Computed values

Ag3InGa2Se6 (I-4) was studied in G₀W₀@r²SCAN (with r²SCAN's spin-orbit coupling added), where its calculated ΔEg (direct minus fundamental, SOC-corrected G0W0) equals 0.00 eV. Within r²SCAN, a (010)-oriented Ag2 Cd1 S3 Se1 Sn1 surface (No. 7) is found to have an ionisation energy of 5.99 eV. Within r²SCAN, O1 Sc4 (No. 10) is found to have a volume per atom of 19.2 Å3/atom. Within G0W0 with spin-orbit coupling, S2 Sb2 Te1 (No. 62) is found to have a calculated electronic band gap of 1.15 eV. Within r²SCANh, Ba16 Cu15 In1 O24 (No. 8) is found to have a ΔEf of -1.84 eV atom⁻¹. Within r²SCAN, a (100)-oriented Ge1 Ni16 P5 surface (No. 2) (without spin polarization) is found to have a surface formation energy of 1.87 J m-2. C3 Ta2 Zr1 (No. 71) was studied in r²SCAN (remark: 100% if the elements aren't told apart), where its relative area of the most exposed facet family in the Wulff construction equals 66 %. Mg1 Rh3 Ti2 (No. 123) was studied in r²SCAN, where its ρ equals 8.01 g/cm^3, its E_coh per atom equals 5.39 eV atom⁻¹ and its N(EF) equals 0.593 per eV per atom. Within r²SCAN+rVV10, KTl2CuO2 (Pnnm) is found to have a ΔEf of -0.85 eV atom⁻¹. ordered Ta₀.₈₇₅Nb₀.₁₂₅ (No. 139) was studied in r²SCAN, where its bulk elastic modulus equals 200 GPa. Within r²SCAN+rVV10, Bi1 Dy1 Se3 (No. 62) is found to have a volume per atom of 26.1 Å3/atom. C4 Ti2 V1 Zr1 (No. 65) was studied in r²SCAN, where its G equals 194 GPa and its tensile modulus equals 468 GPa.